First-principles data

compound; symmetry; case; method; remark; result
Ca2MgTe3; #71; -; HSE06; -; median energy of the optical transitions 5.621 eV
Pt4Pd5Ge4; #87; -; PET-OMat-S (machine-learned potential); -; volume 15.7 Å³/atom
Ta4Nb2C5 (110) surface; #12; 4.5 Å film; r2SCAN; -; "mean distance to the nearest neighbour 2.082 Å; distance between the film's outermost nuclei 3.373 Å; shortest distance between two atoms 2.027 Å"
La2WN4; Fddd; (001) surface, 13.1 Å film; HSE06; -; calculated smallest direct gap 2.162 eV
Ti4IrAu (110) surface; #123; 8.6 Å film; r2SCAN+SOC; -; work function 4.07 eV
Ba3Mg2 (101) surface; #123; 16.8 Å film; r2SCAN+rVV10; -; work function 2.74 eV
ReSTe; #216; -; M06-SX; -; "calculated widest gap near the Fermi level 0.889 eV; calculated gap between filled and empty levels 0.889 eV"
Mg2Zr6Co3Ru5; #6; -; PBEsol; -; formation energy -0.43 eV/atom
Ba3SnN (11-20) surface; #194; 15.1 Å film; PBEsol; -; surface energy 0.48 J/m2
BaWN3 (010) surface; #12; 5.8 Å film; vdW-DF-cx; doubtful: it includes the strain energy of another functional's geometry; surface energy 1.05 J/m2
Hf2CBi; P63/mmc; -; PBEsol; without LO-TO splitting; highest zone-center phonon frequency 581 cm-1
La2Ir2AlGa2; #8; -; r2SCAN; -; bulk modulus 106 GPa
MgPbS2; R-3m; (11-20) surface, 7.8 Å film; N12; doubtful: it includes the strain energy of another functional's geometry; surface energy 0.32 J/m2
BaTeSe2; #99; K-for-Ba substitution, 1 in 8; HSE06; -; substitution energy 2.34 eV
FePt8; I4/mmm; -; MEAM (force field); without LO-TO splitting; highest zone-center phonon frequency 191 cm-1
SrZn3; Pmmn; Mg substituting for Zn (site 1 of 2), 8.33% Mg; r2SCAN; -; "lattice constant a 4.371 Å; lattice constant b 6.918 Å; lattice constant c 6.065 Å; mean distance from the doped site to its 6 nearest neighbours 2.707 Å; change in volume per atom 2.812 %"